{"compound": "W3MoTe8", "space_group": "Pm", "system": "I substituting for Te (site 8 of 8), 1 in 16", "method": "r2SCAN+D3(BJ)", "DOS within ~0.4 eV of E_F [states/eV per atom]": 0.255}
{"compound": "ZrTiSi4", "space_group": "P21/m", "system": "Hf substituting for Zr, 1 in 4", "method": "PBEsol", "DOS within ~0.4 eV of E_F [states/eV per atom]": 0.272}
{"compound": "NaCl-type SnP", "method": "PBEsol", "remark": "doubtful", "DOS within ~0.4 eV of E_F [states/eV per atom]": 0.326}
{"compound": "TaWO4", "space_group": "#65", "system": "Cl incorporated on the O sublattice (Cl_O) (next to 1 Ta and 2 W), 12.5% Cl doping", "method": "PBE", "remark": "doubtful: the cells may differ in a second way, such as a distortion that only some of them made, so their differences needn't come from the stated change", "DOS within ~0.4 eV of E_F [states/eV per atom]": 0.361}
{"compound": "MnCoB4", "space_group": "#25", "system": "Ga incorporated on the Co sublattice (Ga_Co), 1 of 4 replaced", "method": "r²SCAN", "DOS within ~0.4 eV of E_F [states/eV per atom]": 0.345}
{"compound": "TaWN2", "space_group": "#187", "method": "r²SCAN", "DOS within ~0.4 eV of E_F [states/eV per atom]": 0.400}
{"compound": "TiMoS2Te2", "space_group": "#156", "system": "Sc incorporated on the Ti sublattice (Sc_Ti), 1 of 4 replaced", "method": "LDA", "DOS within ~0.4 eV of E_F [states/eV per atom]": 0.403}
{"compound": "Si6GeC3Sn2", "space_group": "#8", "method": "rev-vdW-DF2", "remark": "doubtful", "DOS within ~0.4 eV of E_F [states/eV per atom]": 0.110}
{"compound": "WTaS2Se2", "space_group": "#187", "system": "neutral W antisite on the Ta site (W_Ta), periodic cell with 24 atoms", "method": "rev-vdW-DF2", "DOS within ~0.4 eV of E_F [states/eV per atom]": 0.302}
{"compound": "TiMoS2Se2", "space_group": "#187", "system": "neutral Mo antisite on the Ti site (Mo_Ti), periodic cell with 24 atoms", "method": "r²SCAN", "DOS within ~0.4 eV of E_F [states/eV per atom]": 0.406}
{"compound": "Ni4TiSi3", "space_group": "R3", "method": "AM05", "DOS within ~0.4 eV of E_F [states/eV per atom]": 0.592}
{"compound": "ZrScHg6", "space_group": "P-6m2", "method": "r²SCAN", "DOS within ~0.4 eV of E_F [states/eV per atom]": 0.511}
{"compound": "Pt2GeSi", "space_group": "Pmc21", "system": "neutral Ge interstitial, 32-atom cell", "method": "PBEsol", "DOS within ~0.4 eV of E_F [states/eV per atom]": 0.282}
{"compound": "NbMo3S8", "space_group": "#25", "system": "neutral S vacancy defect (Vac_S) (site 2 of 4), periodic cell with 24 atoms", "method": "r2SCAN+D3(BJ)", "DOS within ~0.4 eV of E_F [states/eV per atom]": 0.307}
{"compound": "Ti2NbAl9", "space_group": "#12", "system": "Hg incorporated on the Al sublattice (Hg_Al) (site 1 of 4), 1 of 18 replaced", "method": "PBE", "remark": "doubtful: it relaxed to a cell whose proportions differ from the given one's by over 8%", "DOS within ~0.4 eV of E_F [states/eV per atom]": 0.426}
{"compound": "A15 Nb3Al", "space_group": "#223", "method": "PBEsol", "DOS within ~0.4 eV of E_F [states/eV per atom]": 1.260}
{"compound": "NaPt3B", "space_group": "#191", "system": "neutral Na vacancy defect (Vac_Na) (14-fold site), periodic cell with 30 atoms", "method": "PBE", "DOS within ~0.4 eV of E_F [states/eV per atom]": 0.301}
{"compound": "Mn3Co3AsSbP", "space_group": "#174", "method": "r²SCAN", "DOS within ~0.4 eV of E_F [states/eV per atom]": 0.528, "spin polarization P close to the Fermi level [%]": -6.22, "largest atomic spin magnetic moment [μ_B]": 3.436}
{"compound": "SnSi5C4Ge2", "space_group": "P1", "system": "neutral Ge vacancy (next to 4 Si), 24-atom cell", "method": "rev-vdW-DF2", "DOS within ~0.4 eV of E_F [states/eV per atom]": 0.135}
{"compound": "ordered PtGe0.375Si0.625", "space_group": "#6", "system": "neutral Ge vacancy defect (Vac_Ge) (next to 2 Ge and 6 Pt), periodic cell with 32 atoms", "method": "r²SCAN", "DOS within ~0.4 eV of E_F [states/eV per atom]": 0.232}
{"compound": "TiNbMoSi6", "space_group": "#3", "system": "neutral Ti antisite on the Nb site (Ti_Nb), periodic cell with 36 atoms", "method": "PBE", "DOS within ~0.4 eV of E_F [states/eV per atom]": 0.320}
{"compound": "VW2Ge3Si3", "space_group": "Cm", "system": "As substituting for Si (next to 2 Ge, 3 Si, 2 V and 3 W), 1 in 9", "method": "r2SCAN+SOC", "DOS within ~0.4 eV of E_F [states/eV per atom]": 0.256}
{"compound": "ZrNiGeSi", "space_group": "#6", "method": "PBEsol", "DOS within ~0.4 eV of E_F [states/eV per atom]": 0.527}
{"compound": "Fe5Ni3", "space_group": "#21", "system": "Zn incorporated on the Fe sublattice (Zn_Fe) (site 3 of 4), +2% (001) biaxial strain ({110} of the parent cubic lattice), 5% Zn-doped", "method": "optB88-vdW", "DOS within ~0.4 eV of E_F [states/eV per atom]": 0.996, "spin polarization P close to the Fermi level [%]": -42.82, "net spin magnetic moment per cell [μ_B]": 55.9, "largest atomic spin magnetic moment [μ_B]": 2.569}
{"compound": "AuIn4", "space_group": "#139", "system": "neutral In vacancy defect (Vac_In) (12-fold site), periodic cell with 25 atoms", "method": "r²SCAN", "DOS within ~0.4 eV of E_F [states/eV per atom]": 0.403}
{"compound": "W3GeSi5", "space_group": "#42", "method": "PW91", "DOS within ~0.4 eV of E_F [states/eV per atom]": 0.158}
{"compound": "NbP", "space_group": "#187", "system": "biaxially strained by +1.5% in the (0001) plane", "method": "PBE", "DOS within ~0.4 eV of E_F [states/eV per atom]": 0.327}
{"compound": "Hf5ZrN6", "space_group": "C2/m", "method": "revPBE", "DOS within ~0.4 eV of E_F [states/eV per atom]": 0.284}
{"compound": "TaMoN2", "space_group": "P-3m1", "system": "neutral C interstitial, 36-atom cell", "method": "PBE", "DOS within ~0.4 eV of E_F [states/eV per atom]": 0.363}
{"compound": "A15 Mo3Ga", "space_group": "#223", "system": "Si incorporated on the Ga sublattice (Si_Ga), 1 of 8 replaced", "method": "PBE", "DOS within ~0.4 eV of E_F [states/eV per atom]": 0.469}
{"compound": "YCoGa5", "space_group": "#123", "system": "neutral Co antisite on the Ga site (Co_Ga) (12-fold site), periodic cell with 28 atoms", "method": "PBE", "DOS within ~0.4 eV of E_F [states/eV per atom]": 0.420, "spin polarization P close to the Fermi level [%]": -11.28, "net spin magnetic moment per cell [μ_B]": 1.135, "largest atomic spin magnetic moment [μ_B]": 1.193}
{"compound": "In3GaTe3Se", "space_group": "#71", "method": "r²SCAN", "DOS within ~0.4 eV of E_F [states/eV per atom]": 0.384}